crystal & symmetry & method & result \\
\hline
Hf3Mn2Co7 & #166 & DFT-r2SCAN & Hf 5d PDOS at EF (states/eV/Hf atom) 0.63; Mn 3d PDOS at EF (states/eV/Mn atom) 0.38; Co 3d PDOS at EF (states/eV/Co atom) 0.84 \\
YAg2CuF8 & P-1 & r2SCAN+U & Ag 4d PDOS at EF (states/eV/Ag atom) 1.33; Y 4d PDOS at EF (states/eV/Y atom) 0.019; Cu 3d PDOS at EF (states/eV/Cu atom) 0.018; F 2p PDOS at EF (states/eV/F atom) 0.14 \\
NdRu2B2 & #70 & DFT-r2SCAN & Nd 5d PDOS at EF (states/eV/Nd atom) 0.27; Ru 4d PDOS at EF (states/eV/Ru atom) 0.56; B 2p PDOS at EF (states/eV/B atom) 0.17 \\
Nb6Mo5Pd & #71 & DFT-r2SCAN & Nb 4d PDOS at EF (states/eV/Nb atom) 0.38; Mo 4d PDOS at EF (states/eV/Mo atom) 0.51; Pd 4d PDOS at EF (states/eV/Pd atom) 0.28 \\
BaAuInGe2 & I4mm & DFT-r2SCAN & Ba 5d PDOS at EF (states/eV/Ba atom) 0.26; Au 5d PDOS at EF (states/eV/Au atom) 0.10; In 5s PDOS at EF (states/eV/In atom) 0.037; In 5p PDOS at EF (states/eV/In atom) 0.24; Ge 4s PDOS at EF (states/eV/Ge atom) 0.050; Ge 4p PDOS at EF (states/eV/Ge atom) 0.38 \\
Ag3Sn & #25 & DFT-r2SCAN & Ag 4d PDOS at EF (states/eV/Ag atom) 0.045; Sn 5s PDOS at EF (states/eV/Sn atom) 0.094; Sn 5p PDOS at EF (states/eV/Sn atom) 0.44 \\
BaSrGa2Al2 & #99 & DFT-r2SCAN & Ba 5d PDOS at EF (states/eV/Ba atom) 0.18; Sr 4d PDOS at EF (states/eV/Sr atom) 0.15; Ga 4s PDOS at EF (states/eV/Ga atom) 0.009; Ga 4p PDOS at EF (states/eV/Ga atom) 0.14; Al 3p PDOS at EF (states/eV/Al atom) 0.10 \\
FeCoIr2 & P4/mmm & DFT-r2SCAN & Fe 3d PDOS at EF (states/eV/Fe atom) 0.29; Co 3d PDOS at EF (states/eV/Co atom) 0.72; Ir 5d PDOS at EF (states/eV/Ir atom) 0.59 \\
Zr2Rh2Ga & #71 & DFT-r2SCAN & Zr 4d PDOS at EF (states/eV/Zr atom) 1.15; Rh 4d PDOS at EF (states/eV/Rh atom) 0.35; Ga 4s PDOS at EF (states/eV/Ga atom) 0.050; Ga 4p PDOS at EF (states/eV/Ga atom) 0.46 \\
BaTi12S16 & #8 & DFT-r2SCAN & Ba 5d PDOS at EF (states/eV/Ba atom) 0.070; Ti 3d PDOS at EF (states/eV/Ti atom) 0.97; S 3p PDOS at EF (states/eV/S atom) 0.071 \\
Fe19GaN5 & #83 & DFT-r2SCAN & Fe 3d PDOS at EF (states/eV/Fe atom) 0.61; Ga 4s PDOS at EF (states/eV/Ga atom) 0.14; Ga 4p PDOS at EF (states/eV/Ga atom) 0.11; N 2p PDOS at EF (states/eV/N atom) 0.084 \\
PtAg8Au2 & #71 & DFT-r2SCAN & Pt 5d PDOS at EF (states/eV/Pt atom) 0.34; Ag 4d PDOS at EF (states/eV/Ag atom) 0.049; Au 5d PDOS at EF (states/eV/Au atom) 0.055 \\
Y2Ni7 & #166 & DFT-r2SCAN & Y 4d PDOS at EF (states/eV/Y atom) 0.38; Ni 3d PDOS at EF (states/eV/Ni atom) 0.73 \\
LiRhAl2 & #225 & DFT-r2SCAN & Rh 4d PDOS at EF (states/eV/Rh atom) 0.43; Al 3p PDOS at EF (states/eV/Al atom) 0.39 \\
Zr5GaSb3 & #193 & DFT-r2SCAN & Zr 4d PDOS at EF (states/eV/Zr atom) 0.56; Ga 4s PDOS at EF (states/eV/Ga atom) 0.013; Ga 4p PDOS at EF (states/eV/Ga atom) 0.11; Sb 5s PDOS at EF (states/eV/Sb atom) 0.010; Sb 5p PDOS at EF (states/eV/Sb atom) 0.079 \\
Li2YIn & #225 & DFT-r2SCAN & Y 4d PDOS at EF (states/eV/Y atom) 0.70; In 5s PDOS at EF (states/eV/In atom) 0.001; In 5p PDOS at EF (states/eV/In atom) 0.079 \\